Computed values

With DFT-r2SCAN, we obtain for InKP2S7 in C2, No. 5 an electron band mass of 1.58 m_0.
With DD-RSH-CAM, we obtain for C6H2F4O2 in P21/c, No. 14 (+2% (010) biaxial strain) a calculated bandgap energy of 6.61 eV.